First-principles data

F on O's site in amorphous InGaZnO4 of low density (4.75 g/cm³), at an O site originally bonded to Ga at 1.88 Å, In at 2.10 Å, In at 2.22 Å, Zn at 2.47 Å by r²SCAN (remark: a learned potential made the glass; not checked against measurements; one site in one model; may include the glass's own relaxation; in a larger cell the conduction band may take its electrons) -> transition level below conduction band (+1/-1) -0.57 eV
the gas-phase dissociative electron attachment e⁻ + CH2FCH=CH2 → C2H3⁻ + CH2F, parent molecule: 3-fluoropropene by B2GP-PLYP-D3(BJ)//ωB97X-D3(BJ) (remark: not checked against measurements) -> thermochemical threshold energy at 0 K 3.66 eV
gaseous (2,4-dimethylpentadienyl)(ethylcyclopentadienyl)ruthenium (Ru(EtCp)(dmpd)), C atom (bonded to H, 2 C and Ru; C-C 1.43 Å, C-Ru 2.19 Å; one of 2 alike), isolated molecule by r2SCAN on r2SCAN+rVV10 geometries -> Bader charge of C (ground state) -0.06 e, Bader charge of C (with the core hole, counting its charge) -1.22 e, range of the initial-state C 1s shifts over the like atoms (highest less lowest) 0.09 eV
amorphous Si3N4, surface groups: 4.3 NH2/nm² + 4.3 NH/nm², reaction [C2H3O2]* + Ru(C6H6)(chd) → [C2H3O2]Ru(C6H6)* + chd (Ru(C6H6)(chd) = (benzene)(1,3-cyclohexadiene)ruthenium) at a full inhibitor layer of acetic acid (bound by AcOH + NH2* → C2H3O2* + NH3; 4.3 per nm²), 1.16 nm² cell, gas at 10 Pa by transition-state theory on optB88-vdW//r2SCAN+rVV10 (remark: not checked against measurements; from a constrained structure, not a true saddle; its edge-sharing tetrahedra may be unusually reactive; one patch of a glass that a learned potential made; the slab has a lower form; the true top may be higher; with estimated vibrations) -> Arrhenius activation energy of the reaction from the adsorbed state (250 °C) 3.30 eV, log10 of the rate constant of the reaction from the adsorbed state in s⁻¹ (250 °C) -18.5, log10 of the reaction probability per collision (250 °C) -27.7
gas-phase negative ion formation via e⁻ + SiH2FI → SiHFI⁻ + H by PBE0-D3(BJ)//ωB97X-D3(BJ) (remark: not checked against measurements) -> thermochemical threshold energy at 0 K 1.40 eV
amorphous carbon-doped silicon oxide (SiCOH) with a methyl/Si molar ratio of unity (represented by Si22C22O33H66), one NH3 molecule, at one cell's bottleneck, centred 2.1 Å from the nearest atom of the undisturbed glass, closest contact H to H 2.14 Å by PBE0-D3(BJ) on r2SCAN+rVV10 geometries (remark: not checked against measurements; the glass is a bond-switching model; the gas only turns or shifts at the saddle; one of the path's saddles is unconfirmed, so the barrier may be too low; a lower path may be missing) -> barrier to permeation (highest point of the easiest path through the glass, relative to the free gas) -0.02 eV, barrier to diffusion (highest point of the easiest path through the glass, relative to the lowest site) 0.37 eV
a-InZnO (In:Zn = 1:2), Zn atom (bonded to 4 O; 3.13 Å from the defect) at interstitial H (charge -1; as H on metal; nearest metals Zn at 1.7 Å, Zn at 1.8 Å, In at 2.1 Å, Zn at 3.1 Å and Zn at 3.7 Å) by r²SCAN (remark: such values missed their lab check; a learned potential made the glass; usually not the lowest form at this charge) -> quadrupole coupling C_Q of ⁶⁷Zn 29.5 MHz, field-gradient asymmetry η 0.03
CCHCHCHCCHC* dissociation to CCHCCHCHCC* + H* at the (10-11) surface of ruthenium by rev-vdW-DF2 -> C-H distance in the transition state (breaking bond) 1.69 Å, magnitude of the transition state's imaginary frequency (rigid slab) 889 cm-1, net Bader charge on the adsorbate in the transition state -1.59 e, zero-point correction to the forward barrier -0.16 eV
Mo (Im-3m), free-standing (110) nanofilm (thickness 0.67 nm), 3 atomic layers by PBEsol on rescaled r2SCAN geometries -> density of states at the Fermi level 0.917 states/(eV atom)
monoclinic HfO2 (P21/c), S on O's site, on the O site with 3 Hf neighbours at a mean 2.08 Å, net spin 0 μB at charge +6 and 1 μB at charge +5, in a metastable form at charge +5 by r²SCAN (remark: it has rearranged away from the named sites; the same atoms are lower as another defect; one charge is never the lowest (negative U); an unsure charge correction) -> mass-weighted displacement ΔQ between the charge states (+6/+5) 4.09 amu^½ Å, largest displacement of an atom between the charge states (+6/+5) 0.45 Å
defective BaTiO3 in the perovskite structure with 1 Ba vacancy and 2 Ti-site Ta per 8 f.u., lowest arrangement found, stress-free, space group Cm, pseudocubic axes a ≤ b ≤ c, single domain at 0 K and fixed strain by r2SCAN+rVV10 with PBEsol's Born charges and ε∞ (remark: this method missed its lab check; the cell is polar, so this may be a frozen ferroelectric's response) -> lowest principal static permittivity 54.0, middle principal static permittivity 108, highest principal static permittivity 114
ZrO2:Ti (Pca2₁, Ti on 12.5% of cation sites), stress-free, one quasi-random Zr28Ti4O64 cell, single domain, axis 1 the long one and 3 along the polarization as counted from fluorite by r2SCAN+rVV10 (remark: not checked against measurements) -> elastic constant C44 79 GPa, elastic constant C55 70 GPa, elastic constant C66 114 GPa